formula	symmetry	case	method	result	experiment
Sc8AlInN10	No. 166	-	PET-OMAD-S (machine-learned potential)	Hill-averaged shear modulus GH 137.5 GPa; VRH Young's modulus 333.4 GPa; elastic tensor component C11 392.7 GPa; elastic tensor component C12 98.77 GPa; elastic tensor component C13 88.16 GPa; elastic tensor component C33 402.3 GPa	-
KGdCo2O6	P4/mmm	-	MACE-MPA-0 (machine-learned potential)	Hill-averaged shear modulus GH 64.80 GPa; VRH Young's modulus 169.1 GPa; elastic tensor component C11 200.8 GPa; elastic tensor component C12 82.48 GPa; elastic tensor component C13 123.9 GPa; elastic tensor component C33 282.6 GPa	-
rock-salt ScN	Fm-3m	-	SevenNet-l3i5 (machine-learned potential)	Hill-averaged shear modulus GH 140.6 GPa; VRH Young's modulus 341.6 GPa; elastic tensor component C11 376.6 GPa; elastic tensor component C12 110.7 GPa; elastic tensor component C44 146.0 GPa; νH 0.214	-
TiMoCo4	No. 216	-	MACE-MPA-0 (machine-learned potential)	Hill-averaged shear modulus GH 61.44 GPa; VRH Young's modulus 165.0 GPa; elastic tensor component C11 243.3 GPa; elastic tensor component C12 140.4 GPa; elastic tensor component C44 69.19 GPa	-
HfSi6C7	No. 160	-	SevenNet-0+D3(BJ) (machine-learned potential)	Hill-averaged shear modulus GH 80.17 GPa; VRH Young's modulus 214.5 GPa; elastic tensor component C11 373.3 GPa; elastic tensor component C12 156.7 GPa; elastic tensor component C13 125.5 GPa; elastic tensor component C33 422.9 GPa	-
HfTi2N3	No. 164	-	SevenNet-l3i5 (machine-learned potential)	Hill-averaged shear modulus GH 131.0 GPa; VRH Young's modulus 337.8 GPa; elastic tensor component C11 422.5 GPa; elastic tensor component C12 178.4 GPa; elastic tensor component C13 193.4 GPa; elastic tensor component C33 430.6 GPa	-
In2NAs	No. 115	-	PET-MAD-S 1.6 (machine-learned potential)	Hill-averaged shear modulus GH 32.77 GPa; VRH Young's modulus 87.28 GPa; elastic tensor component C11 146.3 GPa; elastic tensor component C12 44.82 GPa; elastic tensor component C13 70.85 GPa; elastic tensor component C33 113.0 GPa	-
YSc4N5	No. 166	-	SevenNet-0 (machine-learned potential)	Hill-averaged shear modulus GH 101.3 GPa; VRH Young's modulus 258.0 GPa; elastic tensor component C11 323.6 GPa; elastic tensor component C12 123.9 GPa; elastic tensor component C13 119.3 GPa; elastic tensor component C33 335.9 GPa	-
LiAgSe	No. 216	-	DFT (PBEsol)	Hill-averaged shear modulus GH 19.08 GPa; VRH Young's modulus 51.20 GPa; elastic tensor component C11 73.78 GPa; elastic tensor component C12 43.89 GPa; elastic tensor component C44 22.47 GPa	-
rock-salt zinc oxide	No. 225	-	rigid-ion Morse (force field)	Hill-averaged shear modulus GH 114.2 GPa; VRH Young's modulus 285.7 GPa; elastic tensor component C11 326.5 GPa; elastic tensor component C12 123.6 GPa; elastic tensor component C44 123.6 GPa; νH 0.251	ZnO (P63mc): shear modulus = 45.6 GPa (ceramic, pore-free), Young's modulus = 122 GPa (single crystal); ZnO (wurtzite, P63mc): Poisson's ratio = 0.357 (single crystal, 293 K, Hill average from single-crystal constants, ultrasonic pulse)
Cd4ZnS2Te3	No. 160	-	Stillinger-Weber (force field)	Hill-averaged shear modulus GH 24.48 GPa; VRH Young's modulus 62.99 GPa; elastic tensor component C11 81.22 GPa; elastic tensor component C12 31.91 GPa; elastic tensor component C13 31.32 GPa; elastic tensor component C33 91.36 GPa	-
Ge6Sn2Se7Te	No. 6	-	PET-OMAD-S (machine-learned potential)	Hill-averaged shear modulus GH 23.69 GPa; VRH Young's modulus 59.93 GPa; νH 0.265; longitudinal wave velocity of the polycrystalline aggregate 3.532 km s⁻¹; polycrystalline transverse sound velocity 1.998 km s⁻¹; Debye characteristic temperature from elastic data 230.4 K	-
NaMgF3	Cmcm	started as Cmc21	DFT (PBEsol)	Hill-averaged shear modulus GH 33.31 GPa; VRH Young's modulus 85.29 GPa; relative energy vs. the Pnma polymorph 28.61 meV/atom; νH 0.280; longitudinal wave velocity of the polycrystalline aggregate 5.917 km s⁻¹	NaMgF3 (orthorhombic perovskite, Pnma): shear modulus = 46.7 GPa (single crystal, 298 K, isotropic average)
MnFeNi6	No. 123	-	MEAM (force field)	Hill-averaged shear modulus GH 82.13 GPa; VRH Young's modulus 213.9 GPa; elastic tensor component C11 259.6 GPa; elastic tensor component C12 140.5 GPa; elastic tensor component C13 140.6 GPa; elastic tensor component C33 261.2 GPa	-
Pb5C4Ge	No. 44	-	PET-MAD-S 1.6 (machine-learned potential)	Hill-averaged shear modulus GH 40.25 GPa; VRH Young's modulus 101.6 GPa; νH 0.262; longitudinal wave velocity of the polycrystalline aggregate 3.701 km s⁻¹; polycrystalline transverse sound velocity 2.103 km s⁻¹; Debye characteristic temperature from elastic data 251.9 K	-
4H-GeC	P63mc	started as P63mc (form 2)	DFT (r2SCAN)	Hill-averaged shear modulus GH 163.2 GPa; VRH Young's modulus 380.6 GPa; relative energy vs. the P3m1 polymorph -0.40 meV/atom; νH 0.166; Vickers hardness predicted by an empirical model 24.64 GPa	-